Simulation summary

2H-SiC [No. 186] was studied in G0W0 from r²SCAN, where its offset of the lowest direct bandgap above the fundamental bandgap in one-shot GW before excitonic corrections equals 1.89 eV.